DFT results

Crystal & Space group & Case & Theory & Result & measured \\
\hline
rock-salt AgCl & Fm-3m & Au substituting for Ag, 1 in 16 & PBEsol & length of lattice vector a 5.466 Å; average nearest-neighbor distance at the 6-coordinate dopant site 2.775 Å; relative change in mean atomic volume 1.207 % & - \\
ordered Sc$_{0.75}$In$_{0.25}$N & C2/m & zirconium replacing scandium (site 1 of 3), 8.33% Zr-doped & PBEsol & length of lattice vector a 21.00 Å; b 3.200 Å; c-axis length 5.543 Å; average nearest-neighbor distance at the 6-coordinate dopant site 2.224 Å; relative change in mean atomic volume 0.304 % & - \\
PbSiC2 & P-4m2 & Sb substituting for Pb, 1 in 8 & PBEsol & length of lattice vector a 3.350 Å; c-axis length 4.861 Å; average nearest-neighbor distance at the 4-coordinate dopant site 2.137 Å; relative change in mean atomic volume -0.561 % & - \\
Ag$_4$HfS$_4$ & I-42m & - & PBE & length of lattice vector a 6.119 Å; c-axis length 11.37 Å & - \\
Al$_3$B$_5$As$_8$ & Cm & silicon replacing boron (site 1 of 5), 20% Si-doped & r2SCAN & length of lattice vector a 12.93 Å; b 3.640 Å; c-axis length 12.42 Å; average nearest-neighbor distance at the 4-coordinate dopant site 2.317 Å; relative change in mean atomic volume 5.131 % & - \\
NbWSe4 & P-3m1 & - & PBE+D3(BJ) & length of lattice vector a 3.345 Å; c-axis length 25.33 Å & - \\
cubic BaZrO3 & Pm-3m & - & PBE & length of lattice vector a 4.236 Å; ρ 6.042 g cm⁻³; mean NN distance 2.293 Å; average nearest-neighbor distance around Ba (CN = 12) 2.995 Å & a = 4.193 Å (cubic perovskite), density 6.24 g/cm³ (cubic perovskite) \\
Pt$_3$Ni$_5$Si$_8$ & Pm & - & PBE & length of lattice vector a 5.333 Å; b 3.473 Å; c-axis length 11.63 Å & - \\
Na$_2$BaNBr & P4/mmm & - & PBEsol & length of lattice vector a 4.785 Å; c-axis length 5.388 Å & - \\
Li3LaPSb & P3m1 & Mg substituting for Li (next to 6 Li, 3 P and 3 Sb), 8.33% Mg & PBE & length of lattice vector a 4.424 Å; c-axis length 7.220 Å; average nearest-neighbor distance at the 12-coordinate dopant site 2.930 Å; relative change in mean atomic volume -0.363 % & - \\
TiN & I4/mmm & under +0.75% of biaxial strain in the (001) plane & PBEsol & length of lattice vector a 2.997 Å; c-axis length 4.189 Å & - \\
cubic LuCu$_5$ & - & zinc replacing copper (16-fold site), 1 out of 20 & PBE & length of lattice vector a 7.011 Å; average nearest-neighbor distance at the 16-coordinate dopant site 2.945 Å; relative change in mean atomic volume 0.654 % & - \\
ScHf$_3$Al$_{12}$ & P4mm & - & PBE & length of lattice vector a 4.010 Å; c-axis length 17.18 Å & - \\
InGaAl2O6 & R3 & Sn substituting for Ga, 1 in 4 & PBE & length of lattice vector a 5.135 Å; c-axis length 13.65 Å; average nearest-neighbor distance at the 6-coordinate dopant site 2.127 Å; relative change in mean atomic volume 3.110 % & - \\
CoNiSi$_4$ & P4/mmm & iron replacing nickel, 1 out of 4 & PBEsol & length of lattice vector a 3.768 Å; c-axis length 5.331 Å; average nearest-neighbor distance at the 8-coordinate dopant site 2.288 Å; relative change in mean atomic volume -0.186 % & - \\
WO$_3$ & P4/nmm & tantalum replacing tungsten, 1 out of 8 & PBE & length of lattice vector a 5.396 Å; c-axis length 3.970 Å; average nearest-neighbor distance at the 5-coordinate dopant site 1.948 Å; relative change in mean atomic volume 0.771 % & - \\
Ga2AlAsSb2 & P3m1 & Cd substituting for Al, 1 in 4 & r2SCAN & length of lattice vector a 4.242 Å; c-axis length 10.52 Å; average nearest-neighbor distance at the 4-coordinate dopant site 2.715 Å; relative change in mean atomic volume 0.957 % & - \\
ordered InP$_{0.5}$As$_{0.5}$ & P3m1 & silicon replacing arsenic (site 3 of 3), 8.33% Si-doped & r2SCAN & length of lattice vector a 4.238 Å; c-axis length 20.87 Å; average nearest-neighbor distance at the 4-coordinate dopant site 2.574 Å; relative change in mean atomic volume -0.138 % & - \\
Y2Sc2AlN5 & R3m & Hf substituting for Y (site 1 of 2), 1 in 6 & PBEsol & length of lattice vector a 3.212 Å; c-axis length 39.02 Å; average nearest-neighbor distance at the 6-coordinate dopant site 2.235 Å; relative change in mean atomic volume -1.864 % & - \\
ordered CdSe$_{0.5}$Te$_{0.5}$ & P3m1 & - & PBE & length of lattice vector a 4.532 Å; c-axis length 7.418 Å; ρ 5.429 g cm⁻³; mean NN distance 2.734 Å; minimum atomic pair distance r$_{min}$ 2.687 Å & - \\
SnGeSb$_4$Te$_8$ & Cm & - & rVV10 & length of lattice vector a 28.24 Å; b 4.391 Å; c-axis length 7.613 Å; ρ 6.003 g cm⁻³; mean NN distance 3.037 Å; cell angle beta (conventional cell) 95.18 deg & - \\
CdZn$_4$S$_4$Te & R3m & gallium replacing zinc (site 3 of 4), 8.33% Ga-doped & PBE & length of lattice vector a 4.018 Å; c-axis length 50.02 Å; average nearest-neighbor distance at the 4-coordinate dopant site 2.463 Å; relative change in mean atomic volume 1.699 % & - \\
Al7PAs6 & Cm & - & PBE & length of lattice vector a 6.982 Å; b 28.23 Å; c-axis length 4.030 Å & - \\
cubic perovskite PbSnO$_3$ & - & - & PBEsol & length of lattice vector a 4.066 Å & - \\
La$_2$LuYO$_6$ & Pm & - & PBEsol & length of lattice vector a 5.827 Å; b 3.746 Å; c-axis length 6.586 Å & - \\
InAlNSb & R3m & sulfur replacing antimony, 1 out of 7 & r2SCAN & length of lattice vector a 3.909 Å; c-axis length 19.26 Å; average nearest-neighbor distance at the 4-coordinate dopant site 2.496 Å; relative change in mean atomic volume -1.957 % & - \\
WVSe2Te2 & P-6m2 & Sb substituting for Se, 1 in 8 & rVV10 & length of lattice vector a 3.513 Å; c-axis length 13.44 Å; average nearest-neighbor distance at the 3-coordinate dopant site 2.797 Å; relative change in mean atomic volume 0.570 % & - \\
ordered Sn$_{0.5}$Ge$_{0.5}$Se$_2$ & C2/m & - & PBE+D3(BJ) & length of lattice vector a 13.63 Å; b 3.728 Å; c-axis length 12.87 Å; ρ 5.888 g cm⁻³; mean NN distance 2.622 Å; cell angle beta (conventional cell) 119.0 deg & - \\
Mg$_6$ZnO$_7$ & R-3m & nitrogen replacing oxygen (site 2 of 4), 4.76% N-doped & PBEsol & length of lattice vector a 2.987 Å; c-axis length 51.41 Å; average nearest-neighbor distance at the 6-coordinate dopant site 2.141 Å; relative change in mean atomic volume 0.721 % & - \\
Ga$_2$O$_3$ & - & (100)-oriented film, film thickness ~12 Å & PBE & length of lattice vector a 3.088 Å; b 5.883 Å; mean NN distance 1.887 Å; z$_{max}$ − z$_{min}$ of the atomic positions 10.17 Å & - \\
Ta$_2$Nb$_4$C$_3$ & P-3m1 & manganese replacing tantalum, 25% Mn-doped & PBE & length of lattice vector a 3.118 Å; c-axis length 14.68 Å; average nearest-neighbor distance at the 3-coordinate dopant site 2.001 Å; relative change in mean atomic volume -2.583 % & - \\
In$_2$AlAs$_2$Sb & P3m1 & silicon replacing antimony, 1 out of 4 & PBEsol & length of lattice vector a 4.252 Å; c-axis length 10.61 Å; average nearest-neighbor distance at the 4-coordinate dopant site 2.552 Å; relative change in mean atomic volume -2.546 % & - \\